Calculated properties

| Formula | Case | Functional | Remark | Binding energy Eb referenced to an isolated H atom, positive for a bound state, for the Fermi level at the valence band maximum of amorphous HfO₂ [eV] | Hydrogen binding energy (positive when bound, relative to the free atom) for a midgap Fermi level in amorphous HfO₂ [eV] |
|---|---|---|---|---|---|
| oxygen-vacancy–hydrogen complex near the amorphous HfO₂/amorphous SiO₂ interface (model no. 2) | at a depth of 1.0 Å in amorphous HfO₂ from interface 1 | HISS | one site in one model; a lower structure may be missing; the passivant doesn't stay bonded at the defect; a nearby site is lower; a lower state of another sort isn't counted; its depth differs with its charge; not checked against measurements | 6.22 | 3.04 |